Calculated properties

r2SCAN meta-GGA gives a (30-2)-oriented Ti7Ta8CoC16 surface (P-1, #2) (no spin) a surface energy σ of 1.7 J/m2.